| compound | space group | system | theory | result | experiment |
|---|---|---|---|---|---|
| Hg₂Se₂SnTe₂ | No. 3 | at 6 gigapascals | r²SCAN | average volume per atom 28.4 Å³/atom | - |
| F₄MoN₂ | No. 2 | - | r²SCAN+rVV10 | maximum first-shell bond length around nitrogen 1.093 Å | - |
| TaNbRh2In | Cmcm | - | r²SCAN | average distance from Nb to its 14 nearest neighbors 2.957 Å | - |
| KNbO₃ (potassium niobate) | No. 38 | - | GGA-PBEsol | relative permittivity εr (electronic contribution, averaged over directions) 5.549; zero-frequency electronic refractive index (directional average) 2.356 | electronic permittivity = 4.5 (single crystal, at 1060 nm, square of refractive index at 1.06 um), refractive index = 2.3 |